Calculated properties

## MnBa3S5 in I4/mcm
r2SCAN+rVV10 results
calculated least direct gap: 0.54 eV